Calculated properties

We ran r2SCAN on Pd2CdCu3 [P4/mmm] and found that its ΔHf is -0.10 eV atom⁻¹.